formula; symmetry; method; result; measured
CaLa2S4; No. 122; r2SCAN; "shear modulus 35.5 GPa; Young's modulus 90.4 GPa; Poisson's ratio 0.28; D_calc 4.49 g/cc; B 67.0 GPa; AU 0.26"; "CaLa2S4 (cubic Th3P4 type, I-43d): Poisson's ratio = 0.26 (ceramic); CaLa2S4 (phase not stated): Young's modulus = 96 GPa (described as glass-ceramic), density = 4.53 g/cm³ (cubic)"
Cs2LiVSe4; No. 70; r²SCAN+rVV10; V/N 32.6 A^3/atom; -
LiAgMn2Cl6; R3; r²SCAN+U shifted to the HSE06 gap; "direct absorption edge (α = 1 μm⁻¹) 5.14 eV; calculated onset energy in excess of the band gap Eg 0.28 eV; direct absorption edge (α = 10 μm⁻¹) 5.40 eV; absorption coefficient at 589 nm from direct transitions 0.00 per μm; ideal PCE at 0.5 μm absorber thickness (direct transitions only) 0.0 %"; -
Y2HfAg; No. 123; r2SCAN; "elastic stiffness constant C11 120 GPa; elastic stiffness constant C12 25.6 GPa; elastic stiffness constant C13 55.7 GPa; elastic stiffness constant C33 98.5 GPa; elastic stiffness constant C44 46.0 GPa; elastic stiffness constant C66 20.3 GPa"; -
BaIn2P2; No. 11; r²SCAN+rVV10; "avg. Bader charge (Ba) 1.37 e; avg. Bader charge (In) 0.58 e; avg. Bader charge (P) -1.27 e"; -
Mg2Pd5Ag; No. 55; r2SCAN; "absorption cross section per unit volume of a small sphere in water from 400 to 700 nm 19 μm²/μm³; absorption cross section per unit volume of a small sphere in water from 700 to 1350 nm 6.8 μm²/μm³"; -
Ba3Pt2Ag2Zn4; No. 164; r2SCAN; "Ba 5d partial density of states at the Fermi level per eV per Ba atom 0.44; Pt 5d partial density of states at the Fermi level per eV per Pt atom 0.12; Ag 4d partial density of states at the Fermi level per eV per Ag atom 0.022; Zn 3d partial density of states at the Fermi level per eV per Zn atom 0.004"; -
Mg2RuIrP2; Ibam; r2SCAN; "absorption cross section per unit volume of a small sphere in water from 400 to 700 nm 13 μm²/μm³; absorption cross section per unit volume of a small sphere in water from 700 to 1350 nm 7.5 μm²/μm³"; -
Ca4AuInN2; Amm2; r2SCAN; density of states at the Fermi level 0.22 per eV per atom; -
La5Pt4AuAl15; No. 107; r2SCAN; DOS at the Fermi level (SOC included) 0.43 per eV per atom; -
Rb2CaP4O12; No. 82; r2SCAN; "hole effective mass in the ab plane 31 m0; hole effective mass along c 11 m0"; -
Y3GaOS; No. 11; r2SCAN; "Y 4d partial density of states at the Fermi level per eV per Y atom 0.48; Ga 4s partial density of states at the Fermi level per eV per Ga atom 0.007; Ga 4p partial density of states at the Fermi level per eV per Ga atom 0.23; O 2p partial density of states at the Fermi level per eV per O atom 0.037; S 3p partial density of states at the Fermi level per eV per S atom 0.031"; -